Computed values

At the r2SCAN level, PtSe2 (space group Fd-3m) shows a calculated E_g (direct) of 1.138 eV.

According to r2SCAN, SnSi5C6 (space group Pmm2) has an electron band mass of 0.29 m_e.

According to PET-OMat-S (machine-learned potential), WMoIrRu (space group Pmmm) has a B_0 of 304 GPa.

According to PBEsol, Mg2Zr2Cd (space group I4/mmm) has a mean atomic volume of 21.3 A^3/atom.